{"compound": "orthorhombic LaSi", "space_group": "Cmcm", "method": "r2SCAN", "largest atomic moment [μB]": 0.16, "magnetisation [T]": 0.00, "size of the spin polarisation at Fermi level [%]": 0.0, "lead of parallel spins over the best other order [meV per magnetic atom]": -13.9}
{"compound": "monoclinic Tl2ZnO2Cl4", "space_group": "C2/m", "method": "r2SCAN+rVV10", "energy of formation [eV per atom]": -1.08}
{"compound": "tetragonal Dy5Pd2Bi", "space_group": "I4/mcm", "method": "r2SCAN", "volume [Å³ per atom]": 25.8}
{"compound": "SiC: 4H-SiC with 1 Al and 3 C added, and 3 Si removed, structure 951ac2", "method": "Our DFT code (PBEsol)", "energy from the start [eV]": 0.05}
{"compound": "TiNb4Sn2Si", "space_group": "I4/mcm", "system": "temperature: 1600", "method": "PET-MAD", "mean linear thermal expansion from 300 K to 1600 K in dynamics under a universal potential [10⁻⁶/K]": 9.7, "largest less least expansion among the cell's axes, from 300 K to 1600 K, in dynamics under a universal potential [10⁻⁶/K]": 4.7}
{"compound": "monoclinic Sr3PO4N", "space_group": "Cc", "method": "r2SCAN+U ΔSCF", "Stokes shift of Eu²⁺ [eV]": 0.34}
{"compound": "rhombohedral Hf6CBr12", "space_group": "R-3", "method": "r2SCAN+rVV10", "volume [Å³ per atom]": 25.5}
{"compound": "ThZrIr2Sb2", "space_group": "Pmn21", "method": "r2SCAN+D4", "theoretical band gap [eV]": 1.08}
{"compound": "NaMgAlF6", "space_group": "P-6c2", "system": "ion: Na, by: vacancy", "method": "the learned potential PET-MAD (on structures that it relaxed and DFT didn't)", "migration barrier for Na by vacancies, by a learned potential [eV]": 1.11, "migration barrier for Na by vacancies in all three directions, by a learned potential [eV]": 1.17}
{"compound": "GaAs with 50% GaSb, doped with 10^19.5 cm⁻³ Mg, grown at 550 °C with anion share 0.3", "method": "Our DFT code (r2SCAN)", "log10 of the holes per cm³": 19.50, "acceptor level [eV]": 0.0155, "log10 of the compensating charge per cm³": 14.49, "supersaturation [eV]": 0.131}
{"compound": "tetragonal ThMn2Ge2", "space_group": "I4/mmm", "method": "r2SCAN", "volume [Å³ per atom]": 18.9}
{"compound": "orthorhombic LaMg2Pd", "space_group": "Cmcm", "method": "r2SCAN", "energy of formation [eV per atom]": -0.54}
{"compound": "monoclinic SnGeO2", "space_group": "Pc", "method": "vdW-DF3-opt2", "density [g/cm³]": 5.22}
{"compound": "hexagonal BaAlSi", "space_group": "P-6m2", "method": "r2SCAN+rVV10", "volume [Å³ per atom]": 27.6}
{"compound": "orthorhombic LaAcPtGe", "space_group": "Amm2", "method": "r2SCAN", "energy of formation [eV per atom]": -1.07}
{"compound": "Th2Mo", "space_group": "I4/mcm", "system": "(211) surface", "method": "r2SCAN+rVV10", "surface energy [J/m²]": 1.32}
{"compound": "GaAs, doped with 10^19.12 cm⁻³ Zn, grown at 1000 °C with anion share 0.2", "method": "Our DFT code (r2SCAN)", "remark": "an upper limit", "log10 of the compensating charge per cm³": 12}
{"compound": "orthorhombic Sr3O(CO4)", "space_group": "Pnma", "method": "HSE06", "theoretical band gap [eV]": 5.95}
{"compound": "cubic RaSrSn2O6", "space_group": "Fm-3m", "method": "r2SCAN", "energy of formation [eV per atom]": -2.39}
{"compound": "cubic MgRu2Sn", "space_group": "Fm-3m", "method": "r2SCAN", "energy of formation [eV per atom]": -0.12}
{"compound": "monoclinic K3Lu2Cu3S6", "space_group": "C2/m", "method": "r2SCAN", "volume [Å³ per atom]": 22.2}
{"compound": "monoclinic ZrNbTe4", "space_group": "C2/m", "method": "r2SCAN+rVV10", "density [g/cm³]": 6.68, "energy above competing phases [meV/atom]": 47, "cohesive energy [eV/atom]": 4.55, "states at Fermi level [per eV per atom]": 0.54}
{"compound": "Nb2SeS3", "space_group": "Pm", "method": "optB86b-vdW", "volume [Å³ per atom]": 20.0}
{"compound": "tetragonal ZnB2O4", "space_group": "I-4", "system": "silicon incorporated on the boron sublattice (Si_B)", "method": "r2SCAN, against HSE06's band edges", "dopant donor level below the conduction-band bottom [eV]": 0.89, "defect's deepest level, from the nearer band edge [eV]": 0.89}
{"compound": "La2Tl", "space_group": "I4/mmm", "system": "(112) surface", "method": "PBE", "surface energy [J/m²]": 0.68}
{"compound": "orthorhombic PtAl12(010) surface", "space_group": "Cmmm", "method": "r2SCAN", "surface energy [J/m²]": 1.10}
{"compound": "tetragonal DyCo2B2(001) surface", "space_group": "I4/mmm", "method": "PET-MAD (on structures that it relaxed, not DFT)", "barrier to splitting gaseous N2 by a learned potential, which relaxed the structures [eV]": 0.44}
{"compound": "Si-doped (10^17.44 cm⁻³) BAs alloyed with 25% BP and grown at 900 °C with an anion share of 0", "method": "HSE (25% exact exchange, 33% in cubic BN) defect energies in mass action", "log10 of the holes per cm³": 17.34, "log10 of the compensating charge per cm³": 13.29, "supersaturation [eV]": -0.525}
{"compound": "rhombohedral BaTiO3", "method": "r2SCAN", "hole self-trapping energy [eV]": 0.29, "depth of the self-trapped hole's level [eV]": 1.12}
{"compound": "Sr2PdPt", "space_group": "Fm-3m", "method": "PBE", "net moment [μB per atom]": 0.00}
{"compound": "orthorhombic Cs2SeS", "space_group": "Pmc21", "method": "r2SCAN+rVV10", "net moment [μB per atom]": 0.00}
{"compound": "Mg-doped (10^15.7 cm⁻³) cubic GaN alloyed with 30% cubic AlN, grown at 960 °C under 10^−1 bar of hydrogen with an anion share of 1 and then annealed at 800 °C", "method": "VASP (PBEsol with hybrid band edges)", "remark": "hydrogen from H2 or its compound with the anion, whichever gives it the lower chemical potential", "acceptor level [eV]": 0.222}